First-principles data

interstitial O near the interface of amorphous ZrO2 on amorphous Al2O3, 3.2 Å into the amorphous ZrO2 from interface 2, bonded to 2 O at charge +2, bonded to 3 Zr at charge -2 | HSE06 (remark: one site in one model; shallow levels aren't counted; its depth differs with its charge) | stable charge state at the VBM of amorphous ZrO2: 2 e | q at E_F = E_CBM of amorphous ZrO2: -2 e